DFT results

amorphous indium zinc oxide (In:Zn = 1:5) with self-trapped holes forming a peroxide defect of charge +2, on atoms within a few Å of an O site at the VBM, initial O–Zn bond lengths 1.94, 1.99, 2.03 and 2.06 Å by r2SCAN (remark: a learned potential made the glass; not checked against measurements, and a related check on crystals missed; one site in one model; includes a lasting rearrangement of the glass; the holes would rather be in the valence band) → trap depth Ec − Et (2+/0) 1.43 eV, trap level Et − Ev (2+/0) -0.39 eV
gaseous Ti(N(CH3)2)4 by PBE0-D3(BJ) → Ti-N coordination bond length, from central Ti to ligand N 1.903 Å, q(Ti) from IAO population analysis, central atom 1.33 e, partial atomic charge of the central Ti by Bader partitioning 2.12 e
a free-standing (010) film of 6 cation layers cut from monoclinic (P21/c) HfO2, in-plane lattice relaxed, with areas as cut, bare by r²SCAN+rVV10 (remark: not checked against measurements) → magnitude of the cation off-centring relative to the anions, parallel to the surface, at the centre of the film 0.050 Å, magnitude of the cation off-centring relative to the anions, perpendicular to the surface, at the centre of the film 0.000 Å
bare Pt(111) versus amorphous SiO2 with 4.1 OH per nm², initial uptake of tricarbonyl(trimethylenemethane)ruthenium after the inhibitor trimethoxy(propyl)silane (100 Pa; a full layer wherever it stays), precursor at 10 Pa by transition-state theory on optB88-vdW//r²SCAN+rVV10 (no better than guessing on published processes) (remark: r2SCAN+rVV10 missed its lab check on sticking probabilities; first steps on ideal surfaces, not a film's selectivity; one patch of a glass that a learned potential made; the limits are for a further step that takes 1 s or no time; the reference surface relaxed to a lower form; the slab has a lower form; this approach missed its lab check on selectivity; uptake on Pt(111) is rough) → lower bound on log10 of the ratio of uptake rates, Pt(111) to SiO₂, at 150 °C -7.1, maximum log10 ratio of uptake rates, Pt(111) over SiO₂, at 150 °C (upper bound) 4.2
amorphous In-Ga-Zn oxide (In:Ga:Zn = 1:2:1), Zn atom (bonded to 4 O; 3.71 Å from the defect) at an O vacancy holding two H (charge +2; as one H on metal and a hydroxyl; the missing O was bonded to 1 In, 2 Ga and 1 Zn; nearest metals Ga at 1.7 Å, Ga at 2.2 Å, In at 2.4 Å, Zn at 2.5 Å and Zn at 3.6 Å) by LAK on r²SCAN geometries (remark: such values missed their lab check; a learned potential made the glass) → QCC C_Q for Zn-67 17.6 MHz
gas-phase reaction Pt(MeCp)(CH3)3 → Pt(CH3)3 + MeCp by r²SCAN-D4//PBE0-D3(BJ) (remark: not checked against measurements) → 298 K enthalpy of reaction 275.9 kJ/mol
gaseous AsMe3, name: trimethylarsine by ωB97M-V without VV10//ωB97X-D3(BJ) (remark: not checked against measurements) → electronic contribution to the mean static polarizability 11.0 Å3
gaseous MeNO2⁻, doublet, anion of: nitromethane by ωB97X-D3(BJ) → ZPE 1.297 eV, lowest vibrational frequency in the harmonic approximation 204 cm⁻¹, highest normal-mode frequency (harmonic) 3140 cm⁻¹
Al(N(CH3)3) adsorbed on Mo(110) by rev-vdW-DF2 (remark: this method missed its lab check) → formation energy (reference phases: Al(s), CH₄(g), NH₃(g), H₂(g)) 0.66 eV
the gas-phase reaction Sc(thd)3 → Sc(thd)2 + thd, thd: 2,2,6,6-tetramethyl-3,5-heptanedionato by PBE0-D3(BJ) (remark: not checked against measurements; the functionals disagree widely) → BDE_298 467.0 kJ/mol, reaction entropy at 298 K and 1 bar 227 J/(mol K)
AlN in P6₃mc, pure edge threading dislocation with b = 1/3⟨11-20⟩, Burgers vector 1/3⟨11-20⟩, line along [0001], glide plane (1-100), core structure: 5/7 ring, dipole array with cores 18 Å apart by r2SCAN (remark: not checked against measurements) → minimum Voronoi atomic volume deviation from the bulk value in the core region -8.5 %, max. ΔV/V_bulk of the atomic Voronoi cells at the core 19.1 %
near-interface Ge dangling bond with three O back-bonds at GeO₂/Ge(001), 3.7 Å into the amorphous GeO2 from interface 2, total charge +1, reaction: Ge-H + H on an anion → bare Ge + H2 by r2SCAN (remark: one path at one site in one model; the end is hardly a minimum; only H's modes are counted; not checked against measurements) → zero-point energy correction to the forward activation energy, with hydrogen -0.141 eV, ΔZPE of the forward barrier for D -0.099 eV, ΔZPE of the reverse barrier with hydrogen -0.020 eV, ΔZPE‡_rev (D) -0.014 eV, zero-point vibrational energy (ZPVE) correction to the energy of reaction, with H -0.121 eV, zero-point energy contribution to ΔE of reaction, with deuterium -0.086 eV